DFT results

compound & symmetry & functional & remark & result \\
\hline
CmIn & P4/mmm & r2SCAN & - & absorption cross section per unit volume of a small sphere in water from 400 to 700 nm 16 μm²/μm³; absorption cross section per unit volume of a small sphere in water from 700 to 1350 nm 5.3 μm²/μm³ \\
HfIn$_{2}$ & Pnma & r2SCAN & - & Fermi-level DOS including spin-orbit effects 0.32 per eV per atom \\
Ba$_{3}$Mg$_{2}$Zn$_{4}$ & C2/m & r2SCAN & - & ε$_{2}$^inter(0.5 eV) 76; ε$_{2}$^inter(0.75 eV) 56; ε$_{2}$^inter(1 eV) 35; ε$_{2}$^inter(1.25 eV) 21; ε$_{2}$^inter(1.5 eV) 13; ε$_{2}$^inter(2 eV) 7.6 \\
Cu$_{2}$NiO$_{4}$ & I4$_{1}$/a & r²SCAN+U & - & C$_{11}$ 277 GPa; C$_{12}$ 87.5 GPa; C$_{13}$ 74.5 GPa; C$_{33}$ 305 GPa; C$_{44}$ 40.4 GPa; C$_{66}$ 54.4 GPa \\
AuTi$_{2}$Zn & P4/mmm & r2SCAN & metallic, and in good metals electrons carry most of the heat & B/G 2.27; longitudinal sound velocity 4.81 km/s; v$_{t}$ 2.53 km/s; average elastic wave velocity v$_{m}$ 2.83 km/s; Debye temperature 334 K; glass limit of κ$_{lat}$ 0.86 W/m-K \\
InN$_{2}$Zr$_{4}$ & Cmcm & r2SCAN & - & C$_{11}$ 269 GPa; C$_{12}$ 116 GPa; C$_{13}$ 110 GPa; C$_{22}$ 250 GPa; C$_{23}$ 119 GPa; C$_{33}$ 262 GPa \\
C$_{10}$H$_{19}$Cl$_{2}$N$_{5}$O$_{2}$ & P2$_{1}$ & r²SCAN+rVV10 & - & calculated E$_{g}$ 4.84 eV \\
Ba3RhO5 & P4/mbm & r2SCAN & - & average volume of barium atoms by Bader partitioning 23.4 Å^3; average volume of rhodium atoms by Bader partitioning 17.0 Å^3; average volume of oxygen atoms by Bader partitioning 14.8 Å^3 \\
AlMn$_{2}$Ru$_{3}$ & Cmmm & r2SCAN & - & bulk modulus B$_{0}$ 212 GPa \\
Pt$_{5}$Rh & P4/mmm & r2SCAN & - & average net Bader charge per Rh atom 0.25 e; average net Bader charge per Pt atom -0.05 e \\
NbPt & P4/mmm & r2SCAN & - & E$_{f}$ -0.71 eV atom⁻¹ \\
Y6Si2Te3Se & C2/m & HSE06 & - & calculated band gap in the presence of spin-orbit coupling 0.00 eV \\